Simulation summary

Crystal	Space group	Case	Functional	Remark	Calculated minimum direct band gap [eV]	measured
YHBrI	P-3m1	sheet, 1 layer	r²SCAN+rVV10	-	3.924	-
CaO3	Aea2, No. 41	-	DFT-HSE06	-	4.774	-
ordered Cd0.2Zn0.8S0.4Se0.6	Imm2, No. 44	(100)-oriented surface, film thickness 5.9 Å	DFT-HSE06	-	2.834	-
CaBi2O6	P-31m, No. 162	(11-20)-oriented surface, film thickness 8.3 Å	DFT-HSE06	-	2.333	-
CuAsO4	I4_1md, No. 109	(110)-oriented surface, film thickness 4.5 Å	DFT-PBEsol	-	0.791	-
CdSiSb2	-	film with its surfaces parallel to the (110) planes, ca. 9 Å thick, in the ordered crystal's own setting, outermost Sb sites occupied by Bi	HISS	-	0.937	-
SbS2	C2/m, No. 12	-	HSE06+D3	-	2.250	-
barium hydride nitride	P-3m1, No. 164	-	DFT-HSE06	-	2.440	-
LaH2Cl	R-3m, No. 166	-	DFT (LDA)	-	2.578	-
ordered Hg0.5Zn0.5S	Cm, No. 8	(010)-oriented surface, film thickness 3.9 Å	DFT-HSE06	-	2.777	-
ordered Cd0.25Hg0.75Se0.5Te0.5	R3m, No. 160	(11-20)-oriented surface, film thickness 8.9 Å	DFT-r2SCAN	-	1.067	-
B2PSb	R3m, No. 160	(11-20)-oriented surface, film thickness 8.6 Å	DFT-HSE06	-	1.191	-
dilithium oxide	P4_2/mnm, No. 136	-	mTASK	-	6.506	-
ordered AgAlS0.5Se1.5	C2, No. 5	-	DFT-PBEsol	-	1.272	-
cesium magnesium triiodide	P6_3/mmc, No. 194	(10-10)-oriented surface, film thickness 14.1 Å	sX-LDA	-	3.907	bulk CsMgI3 (CsNiCl3 type, P63/mmc): band gap 4.8 eV (approximate value)
Sr4HgPb2	R-3m, No. 166	(11-20)-oriented surface, film thickness 8.5 Å	HSE12	-	0.247	-
Sc2Te3	Fddd	(001) surface, 6.1 Å film	DFT-HSE06	-	1.436	-
In5PAs2Sb2	I-4m2	(100) surface, 4.4 Å film	DFT-r2SCAN	-	1.106	-
LiCNS	Pnma	(010) surface, 9.1 Å film	N12-SX	-	5.202	-
Sn4PtS3Se7	Cm, No. 8	-	rVV10	-	0.630	-
RuP3	P-1, No. 2	-	DFT-r2SCAN	-	1.335	-
LaCO	C2/m	(010) surface, 4.0 Å film	HSE06+D3(BJ)	-	4.956	-
CsHg2GaSe4	I222, No. 23	-	HISS	-	2.751	-
orthorhombic indium(III) tungstate	-	(100)-oriented surface, film thickness 13.5 Å	HISS	-	6.459	-
K2HOBr	P2_1/m, No. 11	(010)-oriented surface, film thickness 4.2 Å	r²SCAN+D3(BJ)-ATM	-	3.954	-
ordered BeHg0.5Zn0.5Se2	Cm, No. 8	(010)-oriented surface, film thickness 9.7 Å	DFT-HSE06	-	2.572	-
Cs2AgNbS4	Fddd	-	DFT-HSE06	-	3.321	-
lithium hexachlorohafnate	R-3, No. 148	two-dimensional crystal, 1L	HSE06+D3	-	5.755	-
SiSbSe3	R-3, No. 148	-	HSE06+D3	-	1.143	-
CuGeSiP3	Cm, No. 8	(010)-oriented surface, film thickness 7.5 Å	DFT-r2SCAN	doubtful: the gap is so narrow that the bands may be crossed or inverted	0.228	-
calcium zirconium trioxide	-	film with its surfaces parallel to the (010) planes, ca. 10 Å thick, in the ordered crystal's own setting, outermost Ca sites occupied by Sr	HISS	-	2.707	-
AgNCO	P2_1/m, No. 11	two-dimensional crystal, layer count 2	r²SCAN+D3(BJ)	-	3.602	-